[DFT (PBEsol)] Ga2 La1 Rh3 (space group No. 191): isotropically averaged Drude plasma energy = 5.327 eV, Drude plasma frequency for light polarized in the basal plane = 3.550 eV, Drude ħω_p (c-axis component) = 7.740 eV, direction-averaged resistivity scaling figure of merit (ρ0λ) = 10.87 10⁻¹⁶ Ω m², ab-plane ρ × λ = 20.73 10⁻¹⁶ Ω m², out-of-plane (c-axis) ρλ product = 5.573 10⁻¹⁶ Ω m²
[r2SCAN meta-GGA] C1 Ge1 Si2 (space group No. 156), +1.6% (0001) biaxial strain (remark: doubtful): isotropically averaged Drude plasma energy = 2.200 eV, Drude plasma frequency for light polarized in the basal plane = 2.454 eV
[DFT (PBEsol)] HfZrPd2 (space group Pmmm) (remark: doubtful): isotropically averaged Drude plasma energy = 5.632 eV
[DFT (PBEsol)] Al3 Si1 Sr1 (space group No. 107): isotropically averaged Drude plasma energy = 5.125 eV, Drude plasma frequency for light polarized in the basal plane = 5.848 eV, Drude ħω_p (c-axis component) = 3.223 eV, direction-averaged resistivity scaling figure of merit (ρ0λ) = 15.58 10⁻¹⁶ Ω m², ab-plane ρ × λ = 12.48 10⁻¹⁶ Ω m², out-of-plane (c-axis) ρλ product = 31.06 10⁻¹⁶ Ω m²
[r2SCAN meta-GGA] ScAu5 (space group P-62m): isotropically averaged Drude plasma energy = 5.471 eV, Drude plasma frequency for light polarized in the basal plane = 4.805 eV, Drude ħω_p (c-axis component) = 6.606 eV, direction-averaged resistivity scaling figure of merit (ρ0λ) = 12.30 10⁻¹⁶ Ω m², ab-plane ρ × λ = 14.41 10⁻¹⁶ Ω m², out-of-plane (c-axis) ρλ product = 9.508 10⁻¹⁶ Ω m²
[DFT (PBEsol)] Cu2 Pt3 (space group No. 164): isotropically averaged Drude plasma energy = 5.315 eV, Drude plasma frequency for light polarized in the basal plane = 5.040 eV, Drude ħω_p (c-axis component) = 5.826 eV, direction-averaged resistivity scaling figure of merit (ρ0λ) = 7.293 10⁻¹⁶ Ω m², ab-plane ρ × λ = 8.305 10⁻¹⁶ Ω m², out-of-plane (c-axis) ρλ product = 5.864 10⁻¹⁶ Ω m²
[DFT (PBEsol)] Al5 Cu1 (space group No. 12) (remark: doubtful): isotropically averaged Drude plasma energy = 9.646 eV
[r2SCAN meta-GGA] CaZrPt2 (space group P4/mmm): isotropically averaged Drude plasma energy = 5.176 eV, Drude plasma frequency for light polarized in the basal plane = 5.423 eV, Drude ħω_p (c-axis component) = 4.641 eV, direction-averaged resistivity scaling figure of merit (ρ0λ) = 12.05 10⁻¹⁶ Ω m², ab-plane ρ × λ = 11.77 10⁻¹⁶ Ω m², out-of-plane (c-axis) ρλ product = 12.68 10⁻¹⁶ Ω m²
[r2SCAN meta-GGA] Pd2 Sb1 Sc1 (space group No. 139) (remark: doubtful): isotropically averaged Drude plasma energy = 1.844 eV, Drude plasma frequency for light polarized in the basal plane = 1.768 eV
[r2SCAN meta-GGA] ScGa3Al2 (space group P-3m1), on the lattice of YGa3Al2 (remark: doubtful): isotropically averaged Drude plasma energy = 4.566 eV, Drude plasma frequency for light polarized in the basal plane = 5.012 eV, direction-averaged resistivity scaling figure of merit (ρ0λ) = 22.43 10⁻¹⁶ Ω m², out-of-plane (c-axis) ρλ product = 30.99 10⁻¹⁶ Ω m²
[DFT (PBEsol)] Ca4 Ni1 (space group No. 221): isotropically averaged Drude plasma energy = 3.405 eV, direction-averaged resistivity scaling figure of merit (ρ0λ) = 20.36 10⁻¹⁶ Ω m², Hill-averaged Poisson ratio = 0.252, speed of sound (longitudinal, polycrystalline) = 4.644 km s⁻¹, speed of sound (shear waves, polycrystal) = 2.675 km s⁻¹, elastic Debye temperature θD = 275.2 K
[r2SCAN meta-GGA] La2Al3Ga (space group Pmm2): isotropically averaged Drude plasma energy = 3.650 eV, direction-averaged resistivity scaling figure of merit (ρ0λ) = 18.96 10⁻¹⁶ Ω m²
[r2SCAN meta-GGA] Ge1 Pt1 Ti1 (space group No. 186) (remark: doubtful): isotropically averaged Drude plasma energy = 1.738 eV, Drude ħω_p (c-axis component) = 1.313 eV
[r2SCAN meta-GGA] Ca2NiAuN (space group P4/mmm): isotropically averaged Drude plasma energy = 3.169 eV, Drude plasma frequency for light polarized in the basal plane = 2.488 eV, Drude ħω_p (c-axis component) = 4.212 eV, direction-averaged resistivity scaling figure of merit (ρ0λ) = 23.59 10⁻¹⁶ Ω m², ab-plane ρ × λ = 39.12 10⁻¹⁶ Ω m², out-of-plane (c-axis) ρλ product = 13.15 10⁻¹⁶ Ω m²
[DFT (PBEsol)] Ba3 O1 Zn1 (space group No. 221): isotropically averaged Drude plasma energy = 3.686 eV, direction-averaged resistivity scaling figure of merit (ρ0λ) = 16.05 10⁻¹⁶ Ω m², Hill-averaged Poisson ratio = 0.313, speed of sound (longitudinal, polycrystalline) = 3.151 km s⁻¹, speed of sound (shear waves, polycrystal) = 1.642 km s⁻¹, elastic Debye temperature θD = 174.2 K
[DFT (PBEsol)] Mg1 Ta1 Zn1 (space group No. 129): isotropically averaged Drude plasma energy = 4.509 eV, Drude plasma frequency for light polarized in the basal plane = 5.133 eV, Drude ħω_p (c-axis component) = 2.883 eV, direction-averaged resistivity scaling figure of merit (ρ0λ) = 15.44 10⁻¹⁶ Ω m², ab-plane ρ × λ = 11.86 10⁻¹⁶ Ω m², out-of-plane (c-axis) ρλ product = 38.92 10⁻¹⁶ Ω m²
[DFT (PBEsol)] InAlSb2 (space group Cmmm): isotropically averaged Drude plasma energy = 7.794 eV, direction-averaged resistivity scaling figure of merit (ρ0λ) = 9.420 10⁻¹⁶ Ω m²
[r2SCAN meta-GGA] Ru1 Zn2 (space group No. 123): isotropically averaged Drude plasma energy = 5.338 eV, Drude plasma frequency for light polarized in the basal plane = 5.570 eV, Drude ħω_p (c-axis component) = 4.839 eV, direction-averaged resistivity scaling figure of merit (ρ0λ) = 11.39 10⁻¹⁶ Ω m², ab-plane ρ × λ = 10.56 10⁻¹⁶ Ω m², out-of-plane (c-axis) ρλ product = 13.52 10⁻¹⁶ Ω m²
[r2SCAN meta-GGA] Au3Cu2In (space group P-6m2): isotropically averaged Drude plasma energy = 6.878 eV, Drude plasma frequency for light polarized in the basal plane = 6.998 eV, Drude ħω_p (c-axis component) = 6.629 eV, direction-averaged resistivity scaling figure of merit (ρ0λ) = 11.24 10⁻¹⁶ Ω m², ab-plane ρ × λ = 10.32 10⁻¹⁶ Ω m², out-of-plane (c-axis) ρλ product = 13.67 10⁻¹⁶ Ω m²
[r2SCAN meta-GGA] Mo1 Zn3 (space group No. 123), at the lattice parameters of TaZn3 (remark: doubtful): isotropically averaged Drude plasma energy = 4.983 eV, Drude ħω_p (c-axis component) = 4.861 eV
[r2SCAN meta-GGA] ZnGe2 (space group Fm-3m): isotropically averaged Drude plasma energy = 9.097 eV, direction-averaged resistivity scaling figure of merit (ρ0λ) = 8.754 10⁻¹⁶ Ω m²
[r2SCAN+rVV10] Ag1 Al5 (space group No. 12) (remark: doubtful): isotropically averaged Drude plasma energy = 9.216 eV, direction-averaged resistivity scaling figure of merit (ρ0λ) = 7.237 10⁻¹⁶ Ω m²
[r2SCAN meta-GGA] Au1 Pt1 Y2 (space group No. 123): isotropically averaged Drude plasma energy = 6.324 eV, Drude plasma frequency for light polarized in the basal plane = 6.397 eV, Drude ħω_p (c-axis component) = 6.177 eV, direction-averaged resistivity scaling figure of merit (ρ0λ) = 9.199 10⁻¹⁶ Ω m², ab-plane ρ × λ = 8.962 10⁻¹⁶ Ω m², out-of-plane (c-axis) ρλ product = 9.710 10⁻¹⁶ Ω m²
[DFT (PBEsol)] Nb1 Sb1 Ti1 (space group No. 129): isotropically averaged Drude plasma energy = 3.914 eV, Drude plasma frequency for light polarized in the basal plane = 4.498 eV, Drude ħω_p (c-axis component) = 2.344 eV, direction-averaged resistivity scaling figure of merit (ρ0λ) = 12.44 10⁻¹⁶ Ω m², ab-plane ρ × λ = 9.482 10⁻¹⁶ Ω m², out-of-plane (c-axis) ρλ product = 33.01 10⁻¹⁶ Ω m²
[DFT (PBEsol)] Cu3ZnN (space group Pm-3m): isotropically averaged Drude plasma energy = 4.569 eV, direction-averaged resistivity scaling figure of merit (ρ0λ) = 13.19 10⁻¹⁶ Ω m², Hill-averaged Poisson ratio = 0.380, speed of sound (longitudinal, polycrystalline) = 5.082 km s⁻¹, speed of sound (shear waves, polycrystal) = 2.235 km s⁻¹, elastic Debye temperature θD = 331.9 K
[DFT (PBEsol)] SrCa3Pt (space group Pm-3m): isotropically averaged Drude plasma energy = 3.361 eV, direction-averaged resistivity scaling figure of merit (ρ0λ) = 22.00 10⁻¹⁶ Ω m², Hill-averaged Poisson ratio = 0.268, speed of sound (longitudinal, polycrystalline) = 3.740 km s⁻¹, speed of sound (shear waves, polycrystal) = 2.106 km s⁻¹, elastic Debye temperature θD = 211.3 K
[DFT (PBEsol)] Cu4 In1 Sr1 (space group No. 216): isotropically averaged Drude plasma energy = 4.728 eV, direction-averaged resistivity scaling figure of merit (ρ0λ) = 12.82 10⁻¹⁶ Ω m², Hill-averaged Poisson ratio = 0.327, speed of sound (longitudinal, polycrystalline) = 4.180 km s⁻¹, speed of sound (shear waves, polycrystal) = 2.121 km s⁻¹, elastic Debye temperature θD = 280.2 K
[DFT (PBEsol)] WMo2 (space group P4/nmm): isotropically averaged Drude plasma energy = 8.004 eV, Drude plasma frequency for light polarized in the basal plane = 8.042 eV, Drude ħω_p (c-axis component) = 7.928 eV, direction-averaged resistivity scaling figure of merit (ρ0λ) = 6.863 10⁻¹⁶ Ω m², ab-plane ρ × λ = 6.946 10⁻¹⁶ Ω m², out-of-plane (c-axis) ρλ product = 6.703 10⁻¹⁶ Ω m²
[DFT (PBEsol)] O4 Rh1 Sb1 (space group No. 65) (remark: doubtful): isotropically averaged Drude plasma energy = 1.942 eV
[r2SCAN meta-GGA] AuInSn2 (space group P4/mmm): isotropically averaged Drude plasma energy = 7.645 eV, Drude plasma frequency for light polarized in the basal plane = 8.016 eV, Drude ħω_p (c-axis component) = 6.843 eV, direction-averaged resistivity scaling figure of merit (ρ0λ) = 10.28 10⁻¹⁶ Ω m², ab-plane ρ × λ = 9.704 10⁻¹⁶ Ω m², out-of-plane (c-axis) ρλ product = 11.65 10⁻¹⁶ Ω m²
[DFT (PBEsol)] Ir1 La1 P1 (space group No. 194): isotropically averaged Drude plasma energy = 4.570 eV, Drude plasma frequency for light polarized in the basal plane = 5.159 eV, Drude ħω_p (c-axis component) = 3.070 eV, direction-averaged resistivity scaling figure of merit (ρ0λ) = 11.36 10⁻¹⁶ Ω m², ab-plane ρ × λ = 9.592 10⁻¹⁶ Ω m², out-of-plane (c-axis) ρλ product = 18.02 10⁻¹⁶ Ω m²
[DFT (PBEsol)] Ag2 Al2 Cu1 Pt1 (space group No. 5) (remark: doubtful: the cells may differ in a second way, such as a distortion that only some of them made, so their differences needn't come from the stated change): isotropically averaged Drude plasma energy = 5.366 eV, direction-averaged resistivity scaling figure of merit (ρ0λ) = 13.51 10⁻¹⁶ Ω m²